Calculated properties

r2SCAN meta-GGA run on orthorhombic Ga8Co2Tc (Cmmm) finished: formation energy = -0.2 eV per atom
r2SCAN meta-GGA run on trigonal Hf3Sc2N4 (P-3m1) finished: formation energy = -1.9 eV per atom
r2SCAN meta-GGA run on monoclinic Re2La2Si2C (C2/m) finished: formation energy = -0.6 eV per atom
vdW-DF-cx run on rhombohedral GeAs2Se4 (R-3m) finished: formation energy = -0.2 eV per atom
r2SCAN meta-GGA run on ErNbO4 (C2/c) finished: formation energy = -3.5 eV per atom
r2SCAN+rVV10 run on pyrochlore Ir2Ca2O7 finished: formation energy = -1.8 eV per atom
r2SCAN+U run on monoclinic Ca8Mo15O32As (C2) finished: formation energy = -2.3 eV per atom
r2SCAN+rVV10 run on orthorhombic Al2GeTe (Pmc21) finished: formation energy = -0.2 eV per atom
r2SCAN meta-GGA run on β-dialuminium titanium pentaoxide (Cmcm) finished: formation energy = -3.3 eV per atom [expt.: formation enthalpy -629.9 kcal/mol (298 K)]
r2SCAN meta-GGA run on rhombohedral MoW6 (R-3) finished: formation energy = 0.0 eV per atom
HSE06 hybrid DFT run on triclinic NbCr7Cs24O28 (P1) finished: formation energy = -1.7 eV per atom
r2SCAN meta-GGA run on hexagonal InSc2N (P63/mmc) finished: formation energy = -1.3 eV per atom
r2SCAN+rVV10 run on Sc4In2N (Cmmm) finished: formation energy = -1.0 eV per atom
r2SCAN meta-GGA run on ScCo (Pm-3m) finished: formation energy = -0.3 eV per atom
r2SCAN meta-GGA run on Lu12CoTa3O28 (P1) finished: formation energy = -3.5 eV per atom
r2SCAN meta-GGA run on cubic PtSrSi (P213) finished: formation energy = -1.1 eV per atom
r2SCAN+rVV10 run on tetragonal NiLaSb2 (P4/nmm) finished: formation energy = -0.9 eV per atom
r2SCAN+U run on pyrochlore V2Y2O7 finished: formation energy = -3.2 eV per atom
HSE06 hybrid DFT run on double perovskite NbCoSr2O6 (Fm-3m) finished: formation energy = -2.6 eV per atom
r2SCAN+rVV10 run on trigonal K3I2Br (P-3m1) finished: formation energy = -1.8 eV per atom
r2SCAN meta-GGA run on hexagonal Zr3Sc (P63/mmc) finished: formation energy = 0.0 eV per atom
HSE06 hybrid DFT run on cubic Be4TeO7 (F-43m) finished: formation energy = -2.2 eV per atom
r2SCAN meta-GGA run on delafossite AgCoO2 (R-3m), no spin finished: formation energy = -1.0 eV per atom
r2SCAN+rVV10 run on tetragonal Bi2SnMg (I-42d) finished: formation energy = 0.0 eV per atom